Computed values

formula  case  method  remark  result
zinc blende AlN with Mg on 25% of the cation sites and Ge on 25% of the cation sites  stress-free, one quasi-random Al24Mg12Ge12N48 cell  r2SCAN+rVV10  not checked against measurements  lattice constant a 4.456 Å
ZnO in the flat-layer P6_3/mmc-type hexagonal structure (planarity imposed), with Li on 16.7% and Ga on 16.7% of cation sites  cell and ions relaxed to zero stress, single Zn32Li8Ga8O48 SQS cell  r2SCAN+rVV10  not checked against measurements  lattice constant a 3.403 Å; c 4.351 Å
ZB Al0.75Sc0.25N containing 4.17% calcium and 4.17% silicon (cation basis)  cell and ions relaxed to zero stress, single Al32Sc12Si2Ca2N48 SQS cell  DFT (PBEsol)  not checked against measurements  lattice constant a 4.519 Å
RP-phase Ba4Zr3O10  biaxially strained (001) film (-2%), Cmce phase, ideal Ruddlesden-Popper axes with a ≤ b  r2SCAN+rVV10  not checked against measurements; the Ruddlesden-Popper cell can't hold tilts that may lower it  a 4.109 Å; length of lattice vector b 4.109 Å; lattice constant c 30.642 Å; V/Z 258.69 Å³; mean angle subtended at a shared anion by adjacent octahedral cations 171.7 degrees
perovskite CaTiO3 with 1 Sr for Ca and 1 Hf for Ti in 8 formula units  one quasi-random cell, stress-free, space group P1, pseudocubic axes a ≤ b ≤ c  DFT (PBEsol)  not checked against measurements  a 3.831 Å; length of lattice vector b 3.846 Å; lattice constant c 3.849 Å; V/Z 56.70 Å³
zinc blende GaN with Mg on 25% of the cation sites and Sn on 25% of the cation sites  stress-free, one quasi-random Ga24Mg12Sn12N48 cell  r2SCAN+rVV10  not checked against measurements  lattice constant a 4.649 Å
Li/Si co-doped rocksalt AlN with 12.5% Li and 25% Si on the cation sites  cell and ions relaxed to zero stress, single Al30Si12Li6N48 SQS cell  DFT-LDA  not checked against measurements  lattice constant a 3.978 Å
rock salt AlN with Ca on 12.5% of the cation sites and Sn on 12.5% of the cation sites  stress-free, one quasi-random Al36Ca6Sn6N48 cell  DFT (PBEsol)  not checked against measurements  lattice constant a 4.241 Å